DFT results

At the r2SCAN meta-GGA level, intermetallic Hf₃Cu₂Zn₄ in C2/m shows an average Bader charge of Hf of 1.42 e, an average Bader charge of Cu of -0.85 e and an average Bader charge of Zn of -0.64 e. According to r2SCAN meta-GGA, Ca₂Ni₃CuSi₄ (calcium nickel copper silicide) in P4̄m2 has an average Bader charge of Ca of 1.37 e, an average Bader charge of Ni of -0.75 e, an average Bader charge of Cu of -0.35 e and an average Bader charge of Si of -0.03 e. According to r2SCAN meta-GGA, ordered TiTa₀.₅Nb₀.₅C₂ in P2/m has a mean imaginary part of the interband dielectric function from 800 to 2500 nm of 8.4. At the r²SCAN shifted to the HSE06 gap + spin-orbit coupling level, YBiCu2O2Se2 in P4mm shows a refractive index extrapolated to infinite wavelength of 3.10, an optical dielectric constant of 9.62, a refractive index at a wavelength of 589 nm of 3.64, a Δn(λ → ∞) of 0.099, an optical birefringence at 589 nm of 0.096 and an optical absorption edge at 1 μm⁻¹ (direct transitions only) of 1.19 eV.